Computed values

Formula; System; Theory; Shortest W-Al distance [Å]; Shortest W-Ni distance [Å]; Shortest W-W distance [Å]; Expansion normal to the boundary, relative to the clean one [Å]
Ni-site W in the Σ5 (310)/[001] symmetric tilt GB of NiAl with the CsCl structure; solute concentration per unit boundary area: 3.86 nm⁻²; r2SCAN meta-GGA; 2.70; 2.75; 2.86; 0.22